First-principles data

| Crystal | Space group | Theory | net spin moment [μ_B/atom] |
|---|---|---|---|
| K2Sb4O11 | C2/m, monoclinic | r2SCAN | 0.00 |
| LaNiSi | P2_13, cubic | r2SCAN | 0.00 |
| Rb3LiMg4Te4Br4 | P-43m, cubic | r2SCAN+rVV10 | 0.00 |
| Sc7IrMo8O32 | P2, monoclinic | r2SCAN+U | 0.00 |
| AgHg | P4/nmm, tetragonal | PBEsol | 0.00 |
| rubidium tellurate | C2/m, monoclinic | r2SCAN | 0.00 |
| Ni3IrGe4 | P2_1/m, monoclinic | r2SCAN | 0.00 |
| Y2Sc2Zr3Ta4C8 | C2/m, monoclinic | r2SCAN | 0.00 |